[DFT (PBEsol)] SrZn₂Sn₂ (0 1 0) surface (space group P2₁/m), slab thickness = 4.5 Å: calculated band gap Eg = 0.0 eV
[vdW-DF-C09] Mo₃Zn₂N (0 0 1) surface (space group P4₁32), slab thickness = 5.0 Å: calculated band gap Eg = 0.0 eV
[N12-SX] InGa₃Al₂N₆ (101̄0) surface (space group P31m), slab thickness = 14.5 Å: calculated band gap Eg = 3.3 eV
[DFT-LDA] CdSiN₂ (space group Pna2₁): calculated band gap Eg = 1.7 eV